Computed values

ordered Sn₀.₂₅Ge₀.₇₅ (R3m) by optB88-vdW → N(E) within ~0.2 eV of EF 0.087 states/eV per atom